First-principles data

r2SCAN meta-GGA gives an In atom (bonded to 6 O; 3.94 Å from the defect) at interstitial H (charge -1; as a hydroxyl; nearest metals Ga at 2.3 Å, Ga at 2.5 Å, In at 2.6 Å, In at 3.1 Å and In at 3.2 Å) in amorphous 3:2:1 indium-gallium-zinc oxide (remark: such values missed their lab check, which had only other elements; a learned potential made the glass; metals trap two of the electrons, and in HSE06 such forms are almost never as stable as charge +1; includes a lasting rearrangement of the glass) a quadrupole coupling C_Q of ¹¹⁵In of -186 MHz and a field-gradient asymmetry η of 0.82. PW6B95-D3(BJ)//ωB97X-D3(BJ) gives the product complex of the gas-phase ligand exchange Co(acac)2 + SiCl4 → Co(acac)Cl + SiCl3OC(CH3)(CHC(CH3)(O)) (quartet; acac: acetylacetonate) (remark: not checked against measurements) an enthalpy at 298 K relative to the separated reactants of -35.5 kJ/mol. ωB97M-V//r²SCAN+rVV10 predicts that NH2 adsorbed on AlN(0001), F-terminated at θ = 3/4 with respect to top Al (coverage 1.00 per nm², intact) (remark: not checked against measurements; the slab has an unscreened polarization field; a bond of the surface opens) has an adsorption energy (negative if bound) of -2.16 eV. r2SCAN meta-GGA gives Re diffusion via vacancies in ScAl (Pm-3m, cubic) (starting from Re on Sc's site and a vacancy of Sc, whose lowest pair has Re moved to Al's site) (remark: not checked against measurements; the host rearranges differently round the pair and the lone vacancy) a solute-vacancy binding energy (positive if they attract) of 0.99 eV. r²SCAN+rVV10//rev-vdW-DF2 gives the elementary step N2* → 2 N* on Ti5Si3(0001) with mixed Si/Ti termination (remark: not checked against measurements; run without spin, with rev-vdW-DF2's change with spin added; the program warned about an electronic state; an adsorbed atom has sunk below the surface) a reaction energy (each species adsorbed separately) of -6.39 eV. r2SCAN meta-GGA gives InSb:Bi (F-43m, N_Bi = 2.3×10²⁰ cm⁻³, 1.56% of Sb sites) (periodic array of neutral dopants, at the undoped r2SCAN+rVV10 lattice, no spin-orbit coupling) (remark: not checked against measurements) a number of free carriers per dopant in the host's bands of 0.00. RPBE predicts that an isolated Ti adatom at a close-packed step edge of Ir(100) has an energy at the step's foot relative to the terrace of -0.294 eV. DD-RSH-CAM gives Nb on the Zn site in ordered ZnSe0.25S0.75 (P-43m, cubic) (an ordered alloy) a highest stable charge of 3 e. r²SCAN+rVV10 predicts that the band of the Hf-O stretch of O bonded to Hf and Si (mixed with the motion of the slab's own bonds; one mode per cell) at the reacting site after the step O-H* + HfCl4 → O-HfCl3* + HCl on Si(111) with a full monolayer of OH groups in on-top sites (1.2 nm² cell) (remark: not checked against measurements; an idealized termination; the product may have lower forms) has an infrared intensity (per cell, field normal to the surface) of 2.6 km/mol. r²SCAN ΔSCF predicts that Ca on Hf's site next to S on O's site in monoclinic HfO2 (P21/c) (charge +2, on the O site with 3 Hf at 2.04 to 2.14 Å, atom: S with 2 O at 1.65 to 1.67 Å, 4 Hf at 2.46 to 3.24 Å and 1 Ca at 2.82 Å, part of the defect) (remark: such values missed their lab check, which had only other elements) has a core-level S 2p binding-energy shift (relative to S on O's site at charge 0) of 5.01 eV, an initial-state part of the S 2p shift (relative to S on O's site at charge 0) of 4.80 eV and a final-state (screening) part of the S 2p shift (relative to S on O's site at charge 0) of 0.21 eV. PBEsol on HSE06 geometries predicts that the F-B pair (F_i–B_C) in 4H-SiC (4H polytype, charge -1, spin 1/2, on the quasi-cubic site of C, about Cs symmetry, nucleus: Si with 3 C at 1.88 to 1.90 Å and 1 B at 1.91 Å, 1.91 Å from the atom with the most spin) (remark: this charge is never the stable one; the isotropic part lacks core polarization) has an isotropic ²⁹Si hyperfine coupling a of -26.7 MHz and an axial ²⁹Si hyperfine coupling b (A∥ = a + 2b) of -9.01 MHz. PBEsol on r²SCAN geometries predicts that Y diffusion via vacancies in RuAl (Pm-3m, cubic) (on Al's site, paired with a vacancy of Al) (remark: not checked against measurements; a structure wasn't relaxed in its final electronic state; an upper bound; activation energies built on it missed their lab check) has a migration barrier (in all three dimensions) of 3.58 eV and a top of the highest hop in which the guest moves (above the lowest guest-vacancy pair) of 2.57 eV. optB86b-vdW on r²SCAN geometries gives Co on Al's site in Al (Fm-3m) (remark: not checked against measurements) a solution energy (against bulk Co) of -0.63 eV. r²SCAN+rVV10 gives the etch step Br2(g) → Br (on a further Ge and a further Ge) + Br (on the site's own Ge), with the surface's Ge-Ge parted, and Ge-F formed (the first reaction of Br2 near the Ge-Ge back bond of (*Ge)2GeF2; once the site has reacted with 1 F2) on Ge(100)-(2×1):F with one F per dimer atom (1.28 nm² cell) a change in the cell's outward dipole (at the transition state, from the surface before the step) of 0.03 e Å and a change in the cell's outward dipole (with the products adsorbed, from the surface before the step) of 0.21 e Å. HSE06 on r²SCAN geometries gives AlP:Cd (F-43m, [Cd] = 1.5×10²¹ cm⁻³, 6.25% of the Al sublattice) (periodic array of neutral dopants, at the undoped r2SCAN lattice, no spin-orbit coupling) (remark: not checked against measurements) a Fermi level below the valence band edge (undoped host with as many holes in jellium) of 0.219 eV. r2SCAN meta-GGA predicts that a Ga atom (bonded to 5 O at 1.88 to 2.05 Å) in amorphous In-Ga oxide (In:Ga = 1:5) (defect-free, quenched sample 8) (remark: such values missed their lab check; a learned potential made the glass; the sign means little, as η is near 1) has a quadrupole coupling C_Q of ⁷¹Ga of 7.5 MHz and a field-gradient asymmetry η of 0.92.